First-principles data

Compound, Case, Theory, Remark, Result
the aqueous equilibrium [LaF2(H2O)6]⁺ ⇌ [LaF2(OH)(H2O)5] + H⁺, -, PBE0-D3(BJ)/SMD//B3LYP-D4 with no outer waters and a literature proton hydration energy, the same calculation in ωB97M-V/SMD missed its lab check; the method's mean absolute error on like measurements is 4.1 log units, pKa (25 °C) 17.1
the aqueous equilibrium [Ga(C10H12N2O8)]⁻ + H2O ⇌ [Ga(C10H12N2O8)(OH)]²⁻ + H⁺, "ligand, in any protonation state: ethylenediaminetetraacetate", LC-ωPBE-D3(BJ)/SMD//B3LYP-D4 with no outer waters and a literature proton hydration energy, the same calculation in ωB97M-V/SMD missed its lab check; the method's mean absolute error on like measurements is 4.1 log units, pKa (25 °C) 14.5
the aqueous equilibrium [Pd(C2HO4)(H2O)3]⁺ ⇌ [Pd(C2O4)(H2O)2] + H2O + H⁺, "ligand, in any protonation state: oxalate", ωB97M-V/SMD//B3LYP-D4 with 12 explicit outer waters, this method missed its lab check; the method's mean absolute error on like measurements is 1.6 log units, pKa (25 °C) -2.2; standard Gibbs free energy of reaction at 25 °C -12.6 kJ/mol
proton dissociation step [Hf(C2H5NO2)(OH)2(H2O)3]^2+ <=> [Hf(C2H4NO2)(OH)2(H2O)3]^+ + H^+ in water, "ligand, in any protonation state: glycinate", PBE0-D3(BJ)/SMD//B3LYP-D4 with 12 explicit outer waters, the same calculation in ωB97M-V/SMD missed its lab check; the method's mean absolute error on like measurements is 2.2 log units, pKa (25 °C) 3.2
dissociation of aqueous [Au(NO3)(H2O)] into H⁺ and [Au(NO3)(OH)]⁻, "ligand, in any protonation state: nitrate", ωB97M-V/SMD//B3LYP-D4 with 12 explicit outer waters, this method missed its lab check; the method's mean absolute error on like measurements is 1.6 log units, pKa (25 °C) 5.2; standard Gibbs free energy of reaction at 25 °C 29.7 kJ/mol
aqueous-phase conversion of [Au(C3H3O4)(OH)(H2O)2]⁺ to [Au(C3H2O4)(OH)(H2O)] with release of H2O and H⁺, "ligand, in any protonation state: malonate", ωB97M-V/SMD//B3LYP-D4 with no outer waters and a literature proton hydration energy, this method missed its lab check; the method's mean absolute error on like measurements is 4.1 log units, pKa (25 °C) -8.1; standard Gibbs free energy of reaction at 25 °C -46.1 kJ/mol
dissociation of aqueous [Hf(C2H3O2)2(OH)2(H2O)2] into H⁺ and [Hf(C2H3O2)2(OH)3(H2O)]⁻, "ligand, in any protonation state: acetate", r2SCAN-D4/SMD//B3LYP-D4 with no outer waters and a literature proton hydration energy, the same calculation in ωB97M-V/SMD missed its lab check; the method's mean absolute error on like measurements is 4.0 log units, pKa (25 °C) 6.3
aqueous-phase conversion of [Ga(CH3N5)2(OH)2(H2O)2]⁺ to [Ga(CH2N5)(CH3N5)(OH)2(H2O)] with release of H2O and H⁺, "ligand, in any protonation state: 5-aminotetrazolate", ωB97M-V/SMD//B3LYP-D4 with 12 explicit outer waters, this method missed its lab check; the method's mean absolute error on like measurements is 1.6 log units; a structure keeps a stray imaginary mode, pKa (25 °C) 4.9; standard Gibbs free energy of reaction at 25 °C 27.8 kJ/mol
the aqueous equilibrium [Sc(NH2OH)(H2O)6]³⁺ ⇌ [Sc(NH2O)(H2O)5]²⁺ + H2O + H⁺, "ligand, in any protonation state: hydroxylamine", PBE0-D3(BJ)/SMD//B3LYP-D4 with 12 explicit outer waters, the same calculation in ωB97M-V/SMD missed its lab check; the method's mean absolute error on like measurements is 2.2 log units; a structure keeps a stray imaginary mode, pKa (25 °C) 1.0
dissociation of aqueous [Au(C2H3O2)(H2O)] into H⁺ and [Au(C2H3O2)(OH)]⁻, "ligand, in any protonation state: acetate", r2SCAN-D4/SMD//B3LYP-D4 with 12 explicit outer waters, the same calculation in ωB97M-V/SMD missed its lab check; the method's mean absolute error on like measurements is 2.6 log units, pKa (25 °C) 5.5
dissociation of aqueous [Zr(C4H3O6)(OH)(H2O)3] into H⁺ and [Zr(C4H3O6)(OH)2(H2O)2]⁻, "ligand, in any protonation state: L-tartrate", r2SCAN-D4/SMD//B3LYP-D4 with no outer waters and a literature proton hydration energy, the same calculation in ωB97M-V/SMD missed its lab check; the method's mean absolute error on like measurements is 4.0 log units, pKa (25 °C) 5.9
the aqueous equilibrium [Hg(SO4)(H2O)5] ⇌ [Hg(SO4)(OH)(H2O)2]⁻ + 2 H2O + H⁺, "ligand, in any protonation state: sulfate", DLPNO-CCSD(T)/CBS//B3LYP-D4 plus ωB97M-V/SMD solvation with no outer waters and a literature proton hydration energy, the same calculation in ωB97M-V/SMD missed its lab check; the method's mean absolute error on like measurements is 4.4 log units, pKa (25 °C) -3.8
the aqueous equilibrium [Cr(C6H6O7)(H2O)4]⁺ ⇌ [Cr(C6H5O7)(H2O)3] + H2O + H⁺, "ligand, in any protonation state: citrate", ωB97M-V/C-PCM//B3LYP-D4 with no outer waters and a literature proton hydration energy, the same calculation in ωB97M-V/SMD missed its lab check, pKa (25 °C) -7.0
formation of neutral [Fe(NO3)(OH)(H2O)4] and H⁺ from the [Fe(NO3)(H2O)5]⁺ cation in water, "ligand, in any protonation state: nitrate", r2SCAN-D4/SMD//B3LYP-D4 with no outer waters and a literature proton hydration energy, the same calculation in ωB97M-V/SMD missed its lab check; the method's mean absolute error on like measurements is 4.0 log units, pKa (25 °C) 7.9
the aqueous equilibrium [Cr(C3H3O4)(H2O)4]²⁺ ⇌ [Cr(C3H2O4)(H2O)4]⁺ + H⁺, "ligand, in any protonation state: malonate", ωB97M-V/C-PCM//B3LYP-D4 with no outer waters and a literature proton hydration energy, the same calculation in ωB97M-V/SMD missed its lab check, pKa (25 °C) -10.4
the aqueous equilibrium [Ti(C2O4)2(H2O)3] ⇌ [Ti(C2O4)2(OH)(H2O)]⁻ + H2O + H⁺, "ligand, in any protonation state: oxalate", DLPNO-CCSD(T)/CBS//B3LYP-D4 plus ωB97M-V/SMD solvation with no outer waters and a literature proton hydration energy, the same calculation in ωB97M-V/SMD missed its lab check; the method's mean absolute error on like measurements is 4.4 log units, pKa (25 °C) -8.2
the aqueous equilibrium [Zn(C10H13N2O8)]⁻ ⇌ [Zn(C10H12N2O8)]²⁻ + H⁺, "ligand, in any protonation state: ethylenediaminetetraacetate", LC-ωPBE-D3(BJ)/SMD//B3LYP-D4 with no outer waters and a literature proton hydration energy, the same calculation in ωB97M-V/SMD missed its lab check; the method's mean absolute error on like measurements is 4.1 log units, pKa (25 °C) 4.2
dissociation of aqueous [Pd(C3H2O4)(H2O)2] into H⁺ and [Pd(C3H2O4)(OH)(H2O)]⁻, "ligand, in any protonation state: malonate", DLPNO-CCSD(T)/CBS//B3LYP-D4 plus ωB97M-V/SMD solvation with no outer waters and a literature proton hydration energy, the same calculation in ωB97M-V/SMD missed its lab check; the method's mean absolute error on like measurements is 4.4 log units, pKa (25 °C) 6.6
proton dissociation step [Sc(C2H5NO2)(OH)(H2O)4]^2+ <=> [Sc(C2H4NO2)(OH)(H2O)4]^+ + H^+ in water, "ligand, in any protonation state: glycinate", ωB97M-V/C-PCM//B3LYP-D4 with no outer waters and a literature proton hydration energy, the same calculation in ωB97M-V/SMD missed its lab check, pKa (25 °C) 0.6
reaction [Sn(C6H5O7)(H2O)]⁻(aq) ⇌ [Sn(C6H4O7)(H2O)]²⁻(aq) + H⁺(aq), "ligand, in any protonation state: citrate", ωB97M-V/SMD//B3LYP-D4 with 12 explicit outer waters plus a DLPNO-CCSD(T) correction found without them, the same calculation in ωB97M-V/SMD missed its lab check; the method's mean absolute error on like measurements is 1.9 log units, pKa (25 °C) 3.4
proton dissociation step [Cu(C2H3N3)2(H2O)3]^2+ <=> [Cu(C2H2N3)(C2H3N3)(H2O)3]^+ + H^+ in water, "ligand, in any protonation state: 1,2,4-triazole", r2SCAN-D4/SMD//B3LYP-D4 with no outer waters and a literature proton hydration energy, the same calculation in ωB97M-V/SMD missed its lab check; the method's mean absolute error on like measurements is 4.0 log units, pKa (25 °C) 3.2
[Pb(SO4)(H2O)3] = [Pb(SO4)(OH)(H2O)]⁻ + H2O + H⁺ in water, "ligand, in any protonation state: sulfate", DLPNO-CCSD(T)/CBS//B3LYP-D4 plus ωB97M-V/SMD solvation with no outer waters and a literature proton hydration energy, the same calculation in ωB97M-V/SMD missed its lab check; the method's mean absolute error on like measurements is 4.4 log units, pKa (25 °C) 7.9
the aqueous equilibrium [Ta(C2O4)(OH)4]⁻ ⇌ [TaO(C2O4)(OH)3]²⁻ + H⁺, "ligand, in any protonation state: oxalate", r2SCAN-D4/SMD//B3LYP-D4 with 12 explicit outer waters, the same calculation in ωB97M-V/SMD missed its lab check; the method's mean absolute error on like measurements is 2.6 log units, pKa (25 °C) 7.7
the aqueous equilibrium [Co(NO3)(H2O)5]²⁺ ⇌ [Co(NO3)(OH)(H2O)4]⁺ + H⁺, "ligand, in any protonation state: nitrate", LC-ωPBE-D3(BJ)/SMD//B3LYP-D4 with no outer waters and a literature proton hydration energy, "the same calculation in ωB97M-V/SMD missed its lab check; the method's mean absolute error on like measurements is 4.1 log units; a closed shell was kept, though an open one is lower", pKa (25 °C) -1.3
solution-phase equilibrium [As(C3H2O4)(OH)4]⁻ ⇌ [AsO2(C3H2O4)(OH)]²⁻ + H2O + H⁺ in water, "ligand, in any protonation state: malonate", ωB97M-V/SMD//B3LYP-D4 with no outer waters and a literature proton hydration energy, this method missed its lab check; the method's mean absolute error on like measurements is 4.1 log units, pKa (25 °C) 5.7; standard Gibbs free energy of reaction at 25 °C 32.7 kJ/mol
the aqueous equilibrium [Ni(C2H3N3)2(H2O)4]²⁺ ⇌ [Ni(C2H2N3)(C2H3N3)(H2O)4]⁺ + H⁺, "ligand, in any protonation state: 1,2,4-triazole", PBE0-D3(BJ)/SMD//B3LYP-D4 with 12 explicit outer waters, the same calculation in ωB97M-V/SMD missed its lab check; the method's mean absolute error on like measurements is 2.2 log units, pKa (25 °C) 6.3
proton dissociation step [Ce(C6H6O7)(H2O)5]^2+ <=> [Ce(C6H5O7)(H2O)5]^+ + H^+ in water, "ligand, in any protonation state: citrate", PBE0-D3(BJ)/SMD//B3LYP-D4 with no outer waters and a literature proton hydration energy, the same calculation in ωB97M-V/SMD missed its lab check; the method's mean absolute error on like measurements is 4.1 log units, pKa (25 °C) -0.3
the aqueous equilibrium [Sc(C2H6O7P2)(H2O)5]⁺ ⇌ [Sc(C2H5O7P2)(H2O)4] + H2O + H⁺, "ligand, in any protonation state: 1-hydroxyethane-1,1-diphosphonate", r2SCAN-D4/SMD//B3LYP-D4 with no outer waters and a literature proton hydration energy, the same calculation in ωB97M-V/SMD missed its lab check; the method's mean absolute error on like measurements is 4.0 log units, pKa (25 °C) 0.7
the aqueous equilibrium [Sr(C2H4NO2)(H2O)7]⁺ ⇌ [Sr(C2H4NO2)(OH)(H2O)6] + H⁺, "ligand, in any protonation state: glycinate", ωB97M-V/SMD//B3LYP-D4 with 12 explicit outer waters, this method missed its lab check; the method's mean absolute error on like measurements is 1.6 log units, pKa (25 °C) 9.8; standard Gibbs free energy of reaction at 25 °C 55.7 kJ/mol
formation of neutral [Fe(H3SiO4)(OH)(H2O)4] and H⁺ from the [Fe(H3SiO4)(H2O)5]⁺ cation in water, "ligand, in any protonation state: silicate", PBE0-D3(BJ)/SMD//B3LYP-D4 with no outer waters and a literature proton hydration energy, the same calculation in ωB97M-V/SMD missed its lab check; the method's mean absolute error on like measurements is 4.1 log units, pKa (25 °C) 12.7
proton dissociation step [Bi(C2H5NO2)(OH)(H2O)3]^2+ <=> [Bi(C2H4NO2)(OH)(H2O)3]^+ + H^+ in water, "ligand, in any protonation state: glycinate", LC-ωPBE-D3(BJ)/SMD//B3LYP-D4 with no outer waters and a literature proton hydration energy, the same calculation in ωB97M-V/SMD missed its lab check; the method's mean absolute error on like measurements is 4.1 log units, pKa (25 °C) 1.4
proton dissociation step [Sc(H3SiO4)(H2O)5]^2+ <=> [Sc(H3SiO4)(OH)(H2O)4]^+ + H^+ in water, "ligand, in any protonation state: silicate", PBE0-D3(BJ)/SMD//B3LYP-D4 with no outer waters and a literature proton hydration energy, the same calculation in ωB97M-V/SMD missed its lab check; the method's mean absolute error on like measurements is 4.1 log units; a structure keeps a stray imaginary mode, pKa (25 °C) 4.5